Computed values

r2SCAN meta-GGA predicts that CsRb(IO₃)₂ in Pm, No. 6 has a ⟨V_Bader⟩(Cs) of 33.2 Å3, a ⟨V_Bader⟩(Rb) of 27.0 Å3, a ⟨V_Bader⟩(I) of 16.6 Å3 and a ⟨V_Bader⟩(O) of 17.3 Å3.
r2SCAN meta-GGA gives Nb₄ZnGe in P4/mcc, No. 124 a minimum Ge–Ge interatomic distance of 2.60 Å, a minimum Zn–Zn interatomic distance of 2.60 Å and a nearest-neighbour Nb–Zn distance of 2.69 Å.
r2SCAN meta-GGA gives La2RuRh3P4 in P-4m2 a CIELAB lightness L* of 73, a CIELAB a* of 0.00, a CIE 1976 b* coordinate of 3 and a CIELAB chroma of 3.
r2SCAN meta-GGA predicts that Sr₂Zn₃InGa₄ in P4̄m2, No. 115 has a calculated band gap Eg of 0.00 eV.
r2SCAN meta-GGA predicts that MnPt₅P in P4/mmm, No. 123 has a nearest-neighbour Pt–P distance of 2.43 Å and a nearest-neighbour Mn–Pt distance of 2.76 Å.
r2SCAN meta-GGA predicts that LaY2PuO8 in Cmmm has a volume of 15.4 Å^3/atom.
r2SCAN meta-GGA predicts that Zr₂BeAs in P2₁/m, No. 11 has a reflectance at 450 nm of 42 %, a reflectance at 550 nm of 44 %, a reflectance at 633 nm of 46 % and a reflectance at 650 nm of 47 %.
r2SCAN meta-GGA predicts that Ag3In4 in P6/mmm has a ΔHf of 0.03 eV atom⁻¹.